At the r²SCAN level, Mn substituting for W in WAl5 in P6322 (1 in 6) shows a density of states within about 0.4 eV of the Fermi level of 0.207 states/eV per atom.
According to GGA-PBEsol, a neutral Sr vacancy (next to 4 Ge and 3 Ir) in Sr2IrGe in Amm2 (32-atom cell) has a density of states within about 0.4 eV of the Fermi level of 0.570 states/eV per atom.
At the GGA-PBEsol level, Ru replacing Ir in CrIr3 in Pm-3m, cubic (1 in 24) shows a density of states within about 0.4 eV of the Fermi level of 0.774 states/eV per atom, a spin polarisation near the Fermi level of 34.21 %, a net spin moment of the cell of 8.979 μB and a largest spin moment on one atom of 1.610 μB.
At the mBEEF level, Sc3Cu3SiGe2 in P31m, trigonal shows a density of states within about 0.4 eV of the Fermi level of 0.208 states/eV per atom.
At the SCAN level, Nb2WMo in F-43m, cubic shows a density of states within about 0.4 eV of the Fermi level of 0.646 states/eV per atom.
At the BEEF-vdW level, Ga replacing In in CaAu2In in P6_3/mmc, hexagonal (1 in 8) shows a density of states within about 0.4 eV of the Fermi level of 0.433 states/eV per atom.
At the r2SCAN+D3(BJ) level, Nb3S2 in I4/mmm, tetragonal shows a density of states within about 0.4 eV of the Fermi level of 0.521 states/eV per atom.
At the r2SCAN+D4 level, SrMg2Ag4 in I4/mmm, tetragonal shows a density of states within about 0.4 eV of the Fermi level of 0.349 states/eV per atom.